Simulation summary

| compound | space group | case | functional | remark | result |
|---|---|---|---|---|---|
| Al4P3N | #215 | - | GGA-PBE | - | hole eff. mass (directional harmonic avg.) 0.417 m0; shear modulus (VRH average) 56.42 GPa; Young's modulus (Voigt–Reuss–Hill average) 142.2 GPa; elastic stiffness constant C11 151.2 GPa; elastic stiffness constant C12 72.90 GPa |
| alpha-NaH2N | Fddd | +4.5% uniaxial strain along [001], other dimensions held | GGA-PBEsol | doubtful | hole eff. mass (directional harmonic avg.) 2.812 m0 |
| CdZn5S6 | #156 | at 1.5 GPa | PBEsol+U | - | hole eff. mass (directional harmonic avg.) 0.597 m0 |
| ScInGa2O6 | #146 | on the lattice of ScAl2InO6 | rSCAN | doubtful | hole eff. mass (directional harmonic avg.) 2.632 m0 |
| PbCdI4 | P3m1 | - | PBE+D3(BJ) | - | hole eff. mass (directional harmonic avg.) 1.001 m0; shear modulus (VRH average) 7.34 GPa; Young's modulus (Voigt–Reuss–Hill average) 19.02 GPa; elastic stiffness constant C11 31.18 GPa; elastic stiffness constant C12 13.23 GPa |
| ordered AlP0.4As0.6 | #44 | on the lattice of Ga5P2As3 | WC | - | hole eff. mass (directional harmonic avg.) 0.310 m0 |
| ordered Ta0.5Nb0.5SeSI2 | - | atomically thin sheet, +1.5% uniaxial strain in its plane, at right angles to a shortest lattice vector | GGA-PBE | doubtful | hole eff. mass (directional harmonic avg.) 1.466 m0 |
| Sc2GeSiO7 | #8 | - | WC | doubtful | hole eff. mass (directional harmonic avg.) 2.992 m0 |
| ordered AlAs0.5Sb0.5 | #156 | -1% uniaxial strain along [0001] | GGA-PBE | doubtful: the gap is so narrow that the bands may be inverted | hole eff. mass (directional harmonic avg.) 0.209 m0 |
| In2GeSiO7 | #8 | - | LDA | doubtful | hole eff. mass (directional harmonic avg.) 2.386 m0 |
| ordered Ga0.5Al1.5O3 | #148 | - | GGA-PBE | doubtful | hole eff. mass (directional harmonic avg.) 1.957 m0 |
| Si3Ge2Sn | #44 | - | r²SCAN | doubtful: the gap is so narrow that the bands may be inverted | hole eff. mass (directional harmonic avg.) 0.128 m0 |